According to DFT-PBEsol, Mg3FeSi2O8 (Pmc21) (+2% biaxial strain in the (001) plane) has a V/N of 10.7 Å3/atom.
According to DFT-PBEsol, ZrTi₂PtSi₄ (Pm) has a calculated band gap E_g of 0.00 eV.